Simulation summary

| formula | space group | case | functional | remark | result |
|---|---|---|---|---|---|
| Ba₂ZrPbO₆ | P4/mmm, #123 | - | mBJ | - | calculated band gap 1.03 eV |
| cadmium hafnate | Cm, #8 | neutral Vac_Hf center (7-fold site), supercell size: 30 atoms, reference: pure elements | DFT-PBEsol | doubtful: it includes the strain energy of another functional's geometry | formation energy 13.51 eV |
| ordered Zr₀.₅Ti₀.₅S₂ | P2₁/m, #11 | - | DFT-PBE | doubtful: it includes the strain energy of another functional's geometry | formation energy -1.34 eV/atom |
| Ge3SiC | Cm | - | GFN1-xTB (tight binding) | - | volume 18.8 Å³/atom |
| copper indium oxide | P3m1, #156 | - | DFT-PBEsol | - | formation energy -0.91 eV/atom |
| YScInN₃ | P3m1, #156 | (112̄0) surface, 6.7 Å thick film | DFT-PBE | - | electron affinity 2.91 eV |
| ordered Sc₀.₇₅In₀.₂₅N | P4/mmm, #123 | (110) surface, 11.4 Å thick film | DFT-PBE | - | mean distance to the nearest neighbour 2.219 Å; distance between the film's outermost nuclei 9.289 Å; shortest distance between two atoms 2.163 Å |
| Ni4GeSi | Pmn21 | - | PET-MAD-S 1.6 (machine-learned potential) | - | volume 11.1 Å³/atom |
| ordered Al₀.₅Ga₀.₅N | P4̄m2, #115 | - | DFT-r2SCAN | - | volume 10.9 Å³/atom |
| GaAlO₃ | - | (100) slab, thickness t ≈ 12 Å (ordered-cell indices) | revPBE | - | electron affinity 3.59 eV |
| C40 NbSi2 | P6422 | (0001) surface, 6.6 Å film | DFT-PBE | - | mean distance to the nearest neighbour 2.594 Å; distance between the film's outermost nuclei 4.483 Å; shortest distance between two atoms 2.570 Å |
| CoCu2Ti | P4mm | - | DFT-PBEsol | - | lattice constant a 3.038 Å; lattice constant c 5.248 Å; density 8.020 g/cm³; mean distance to the nearest neighbour 2.449 Å; shortest distance between two atoms 2.445 Å |